Computed values

| compound | case | functional | remark | valence band maximum relative to the vacuum above [eV] | conduction band minimum relative to the vacuum above [eV] |
|---|---|---|---|---|---|
| MoS2(1L)/Ga2S3(1L) stack (polar Ga2S3, α-In2Se3 prototype) | 2×2/√3×√3 stacking, 30° rotation, mismatch taken up by the polar layer, its dipole and fourfold-coordinated side facing MoS2 | rev-vdW-DF2 | not checked against measurements | -5.736 | -4.409 |